DFT results

Ca3Al2Sb4 (calcium aluminum antimonide) [Pnnm, No. 58], (010) face / DFT-r2SCAN / E_surf: 0.64 J/m2
Sc4ZrAu5 [P4/m], (100) surface / DFT-r2SCAN (remark: perhaps lowered by a distortion) / E_surf: 1.43 J/m2